Simulation summary

[LDA] anatase polymorph of TiO₂ doped substitutionally with 1 Gd (for Ti) and interstitially with 1 H per 8 formula units, lowest arrangement found, stress-free, space group P1, the ideal anatase cell's axes a ≤ b (remark: not checked against measurements; includes local shifts around the defects): average polar displacement of Ti along a = 0.024 Å, mean polar displacement Δ_Ti along b = 0.035 Å, average c-axis polar displacement of titanium atoms = 0.049 Å
[PBEsol] HfO₂(001) (monoclinic, hydroxylated, 7.6 bridging OH/nm²), band of the O-H stretch of hydrogen-bonded OH bonded to two Hf (2 modes per cell) at the reacting site before the step O-H* + SiMe3(NMe2) → O-SiMe3* + HNMe2, 1.1 nm² cell (remark: not checked against measurements): surface-normal component of the infrared intensity per cell = 4.8 km/mol
[LAK + Boltzmann transport with a constant relaxation time] BaHg₂Tl₂ [P4₂/mnm, No. 136], r2SCAN structure (remark: the same calculation in r2SCAN missed its lab check on Hall coefficients for a constant mean free path; the mean Hall coefficient's sign depends on the scattering that is assumed): ordinary Hall coefficient R0 at 295 K in a weak field parallel to a (negative for electron-like carriers) = -0.473 ×10⁻¹⁰ m³/C, low-field ordinary RH (295 K, H ∥ c) = 0.298 ×10⁻¹⁰ m³/C, ordinary ⟨RH⟩ (295 K, B → 0, orientation average) = -0.216 ×10⁻¹⁰ m³/C
[r²SCAN] NiSi₂ [Fm3̄m, No. 225], isolated 3.11 nm thick (111) slab, 30 atomic layers, both faces Si-terminated and cut 0.78 Å above the next Ni layer (remark: not checked against measurements): E − E_bulk per atom at 0 K = 0.060 eV/atom, excess energy normalized by the nominal surface area at 0 K = 1.14 J/m²
[r²SCAN+rVV10//rev-vdW-DF2] elementary step CH₂NH₂* → CH₂NH* + H* on Si-terminated MoSi₂(101̄1) (hexagonal phase) (remark: the same calculation in rev-vdW-DF2 missed its lab check; the surface itself rearranges): reaction barrier measured from the adsorbed reactant = 1.01 eV
[r²SCAN+rVV10//rev-vdW-DF2] H₂* + O* → OH* + H* on the silicon-terminated (110) surface of Mo₃Si (remark: not checked against measurements): energy change of the surface reaction, each species adsorbed on its own = 0.08 eV
[PBEsol + transition-state theory with r²SCAN vibrations] Ru2Si [Pnma], Ru on Si's site paired with one Si vacancy (remark: the same calculation in r2SCAN missed its lab check on diffusion in compounds; its lowest form is Ru vacancy plus 2 × Ru on Si's site; a lower path may exist): log10 Dd ∥ b (defect diffusivity in cm²/s, T = 300 °C) = -33.4
[ωB97X-D3(BJ)] gas-phase ligand-exchange TS for TiI₄ + SiH(CH₃)₃ → TiHI₃ + SiI(CH₃)₃, singlet path: Si-I distance (forming bond) = 2.79 Å, Mayer bond order between the bond-forming Si and I atoms = 0.52
[r²SCAN] amorphous multicomponent oxide with In, Ga and Zn cations in a mole ratio of 3:1:1, O atom (bonded to 3 In; to 4 In without the defect; 1.74 Å from the defect) at an O vacancy (charge +2; the missing O was bonded to 3 In; nearest metals In at 2.2 Å, In at 2.2 Å, In at 2.7 Å, In at 3.4 Å and In at 3.6 Å) (remark: not checked against measurements; a learned potential made the glass; includes a lasting rearrangement of the glass; without the cell's charged background, about 0.2 eV higher per unit of positive charge; with the core hole its sign may differ): initial-state oxygen 1s core-electron binding energy minus its mean value in the film without defects = 0.02 eV, O 1s binding energy shift in the initial-state approximation, relative to the same atom without the defect = 0.28 eV
[r²SCAN+rVV10] B in place of Al paired with Sc in place of Al at the 180° domain wall on (10-10) in wurtzite AlN, the zigzag inversion boundary IDB*, charge 0, defect at (0.333, 0.667, 0) and (-0.333, 0.333, -0.5) of the non-polar parent's cell, one defect per 93 Å² of wall: shortest bond length of Sc in the energetically favored domain = 2.03 Å, AIM charge of Sc (Bader partitioning) in the domain of lowest energy = 1.88 e
[r²SCAN+rVV10 with HSE06 band edges] In3AlAs4 [P-43m], C on In's site, an ordered alloy (remark: this method missed its lab check): most positive stable charge state = 1 e, lowest stable charge state = 0.00 e
[RPBE on r²SCAN+rVV10 geometries] single rhodium atom on free-standing graphene with a four-atom vacancy centred on one C with its three neighbours, its 6 edge atoms each bonded to one H (remark: not checked against measurements; leaving the opening costs more): Eb for penetration through the sheet, from the landing site = 0.41 eV
[PBEsol] Ga₂O₃ [C2/m, No. 12], β-gallia-type structure, axes b < c < a, β = 104°, in shear on (100) along [00-1], other stresses relaxed: shear component of the Cauchy stress at an imposed shear strain of 21% = 14.1 GPa, shear component of the Cauchy stress at an imposed shear strain of 21.9% = 14.1 GPa, shear component of the Cauchy stress at an imposed shear strain of 22.3% = 14.1 GPa
[transition-state theory on RPBE//r²SCAN+rVV10] F-terminated α-quartz SiO₂(0001) (9.7 F/nm²), etch step (*O)SiF3 + HCl(g) → *OH + SiClF3(g) (HCl breaking the last Si-O back bond; once the site has reacted with 1 HF), 1.44 nm² cell (remark: r2SCAN+rVV10 missed its lab check on barriers; a higher saddle may lie on the way): log10 of the elementary-step rate per free surface site in s⁻¹ from the gas at p = 1 Torr and T = 25 °C = -34.9, log10 of the elementary-step rate per free surface site in s⁻¹ from the gas at p = 1 Torr and T = 250 °C = -19.2, log10 of the elementary-step rate per free surface site in s⁻¹ from the gas at p = 1 Torr and T = 600 °C = -10.7
[transition-state theory on optB88-vdW//r²SCAN+rVV10] Ru(0001) (clean surface), tetrakis(dimethylamido)hafnium adsorbed on a full inhibitor layer of chlorotrimethylsilane (bound by SiMe3Cl → SiC3H8Cl* + ½ H2; 1.9 per nm²), less one molecule per cell,, 1.57 nm² cell (remark: not checked against measurements; the inhibitors move aside, over an unknown barrier; the reference layer relaxed to a lower form; with estimated vibrations): Arrhenius Ea for molecular desorption at 250 °C = 1.80 eV, log10(k_des/s⁻¹) for molecular desorption at 150 °C = 2.1, log10(k_des/s⁻¹) for molecular desorption at 250 °C = 6.2, log10(k_des/s⁻¹) for molecular desorption at 350 °C = 9.0
[optB88-vdW//rev-vdW-DF2] the reaction Cu(P(CH3)3)(acac)* → Cu(P(CH3)3)* + acac* on Cu(111), acac: acetylacetonate (remark: this method puts whole depositions too far uphill): energy change of the surface reaction, each species adsorbed on its own = 0.36 eV
[r²SCAN] amorphous multicomponent oxide with In, Ga and Zn cations in a mole ratio of 1:1:2, O atom (bonded to 1 In, 1 Ga and 1 Zn; 2.97 Å from the defect) at an O vacancy holding one H (charge +1; as H on metal; the missing O was bonded to 1 In, 1 Ga and 2 Zn; nearest metals Zn at 1.9 Å, Zn at 1.9 Å, In at 2.3 Å, Ga at 2.9 Å and Ga at 3.6 Å) (remark: such values missed their lab check; a learned potential made the glass): nuclear quadrupole coupling constant C_Q of ¹⁷O = 4.14 MHz, electric field gradient asymmetry parameter = 0.24
[scalar-relativistic r²SCAN] two-atom system of uncharged Br and Ir in free space, lowest electronic state found: E(HOMO) at a distance of 0.35 Å = -4.32 eV, E(HOMO) at a distance of 0.4 Å = -4.94 eV, E(HOMO) at a distance of 0.45 Å = -5.86 eV, E(HOMO) at a distance of 0.5 Å = -5.76 eV, E(HOMO) at a distance of 0.6 Å = -5.64 eV, E(HOMO) at a distance of 0.7 Å = -5.72 eV
[optB88-vdW//rev-vdW-DF2] CHNH* → CH* + NH* on Si/Ti-terminated Ti₅Si₃(0001) (remark: the same calculation in rev-vdW-DF2 missed its lab check; the program warned about an electronic state; its magnetic state may differ from rev-vdW-DF2's): reaction barrier measured from the adsorbed reactant = 0.97 eV
[ωB97M-V without VV10//ωB97X-D3(BJ)] gaseous RuMeCl3, name: trichloro(methyl)ruthenium (remark: not checked against measurements; a ground state's spin is unsure): static isotropic electronic polarizability α_iso = 15.2 Å^3
[RPBE//r²SCAN+rVV10] hydroxylated rutile SnO2(110), with 4.7 terminal OH and 4.7 bridging OH per nm², reaction O-H* + O-GaMe2* → (O)2GaMe* + CH4 (later ligand exchange; following O-H* + GaMe3 → O-GaMe2* + CH4; the grafted Ga is bonded to one O and one OH of the surface), 1.29 nm² cell (remark: not checked against measurements; other bonds change too; sensitive to the slab's thickness): ΔE to the non-interacting products (reaction energy) = 0.06 eV, ΔEr to the adsorbed product state, prior to desorption = 0.49 eV, energy cost of desorbing the gaseous product from the surface = -0.43 eV
[HSE06] monoclinic ZrO₂ [P2₁/c, No. 14], Os substitutional on Zr, net spin 1 μB at charge -3 and 0 μB at charge -4, in a metastable form at charge -3 (remark: one charge is never the lowest (negative U); such energies were too low in their lab check): Eem^vert (e⁻ capture, initial q = -3) = 0.26 eV, vertical defect-to-conduction-band transition energy, initial charge -4 = 2.04 eV
[r²SCAN with semicore states] am-InGaZnO₄, O atom (bonded to 1 In and 2 Ga at 1.82 to 2.23 Å), defect-free, quenched sample 7 (remark: such values missed their lab check; a learned potential made the glass): nuclear quadrupole coupling constant C_Q of ¹⁷O = -3.00 MHz
[r²SCAN] beta-Si₃N₄, P–C complex (P_Si–C_Si), charge -3, atom: C with 2 N at 1.50 to 1.53 Å, 1 P at 1.79 Å and 1 Si at 1.90 Å, part of the defect: ground-state partial charge on carbon from Bader analysis = -0.55 e
[r²SCAN+rVV10] methyl-terminated OSG (SiCOH) with Me/Si ≈ 0.33 (Si₃₀C₁₀O₅₅H₃₀ cell), reaction Si-O + H2 → Si-H + H-O of one molecule with one Si-O bond, at one 1.61 Å bond picked as typical, with the attacked Si bonded to 4 O, and the leaving O to 2 Si at an angle of 142° to the bond, before the molecule comes (remark: the glass is a bond-switching model): net Bader charge of the silicon atom under attack = 3.27 e, Bader charge of the leaving oxygen = -1.64 e
[r²SCAN] amorphous multicomponent oxide with In, Ga and Zn cations in a mole ratio of 1:4:1, Ga atom (bonded to 5 O; 3.64 Å from the defect) at an O vacancy holding one H (charge -1; as H on metal; the missing O was bonded to 3 Ga; nearest metals Ga at 1.8 Å, Ga at 2.2 Å, Ga at 2.4 Å, Ga at 2.8 Å and Zn at 3.2 Å) (remark: such values missed their lab check; a learned potential made the glass; it may ionize in a larger cell; metals trap two of the electrons, and in HSE06 such forms are almost never as stable as charge +1): nuclear quadrupole coupling constant C_Q of ⁷¹Ga = 7.2 MHz, electric field gradient asymmetry parameter = 0.70
[ωB97M-V/SMD//B3LYP-D4] reaction in water in which ethaneperoxoic acid oxidizes the germanium cluster model GeH₂(GeH₃)-H at its Ge–H bond, 3 further explicit waters, etchant at 1 mol/L, one-step oxidation (remark: this method missed its lab check; probably too high, as this functional overestimates saddles with a long O-O bond): electronic energy of the transition state relative to the separated reactants (Ge-O forms, H-O forms, Ge-H breaks, O-O breaks and 2 H transfers) = 88.4 kJ/mol
[r²SCAN-D4//PBE0-D3(BJ)] gas-phase reaction Ir(hfac)(CO)2 → Ir(CO)2 + hfac, hfac: hexafluoroacetylacetonate (remark: not checked against measurements; spin-orbit coupling is treated only roughly): ΔHr(T = 298 K) = 464.0 kJ mol⁻¹
[HISS] Al on In's site near the interface of amorphous HfO2 on amorphous In2O3, 6.7 Å into the amorphous In2O3 from interface 1 (remark: one site in one model; shallow levels aren't counted): Fermi-level-independent charge state in the band gap of amorphous In₂O₃ = 0.00 e
[B2GP-PLYP-D3(BJ)//ωB97X-D3(BJ)] gas-phase ion-pair formation e⁻ + GeCl(NMe2) → Ge(NMe2)⁺ + Cl⁻ + e⁻ (remark: not checked against measurements): thermochemical threshold at 0 K = 7.06 eV
[harmonic transition-state theory on optB88-vdW//rev-vdW-DF2] the reaction Al(N(CH3)2)(EtCp)* → Al(N(CH3)2)* + (EtCp)* on Al/Ir-terminated IrAl(110) (remark: the same calculation in rev-vdW-DF2 missed its lab check on barriers): log10 of the forward rate coefficient in s⁻¹ at 200 °C = 9.7, log10 of the forward rate coefficient in s⁻¹ at 300 °C = 10.4, log10 of the forward rate coefficient in s⁻¹ at 400 °C = 10.8, base-10 logarithm of the per-site reverse rate constant in s⁻¹ at 300 °C and unit coverages = 8.1
[transition-state theory with Eckart tunneling on CCSD(T)//ωB97X-D3(BJ)] gas-phase reaction NH3 + Si(OH)3(Si(OH)3) → SiH(OH)3 + Si(OH)3(NH2), second reactant: a molecular model of an oxygen vacancy, which is an Si-Si bond; surface modeled: silica (remark: not checked against measurements; another of the model's groups binds in the highest saddle, which may lie too low; one step's saddle wasn't found in DFT): log10 of the high-pressure-limit rate constant (cm³ molecule⁻¹ s⁻¹) at 100 °C = -27.5, log10 of the high-pressure-limit rate constant (cm³ molecule⁻¹ s⁻¹) at 200 °C = -24.7, log10 of the high-pressure-limit rate constant (cm³ molecule⁻¹ s⁻¹) at 300 °C = -22.9, log10 of the high-pressure-limit rate constant (cm³ molecule⁻¹ s⁻¹) at 400 °C = -21.6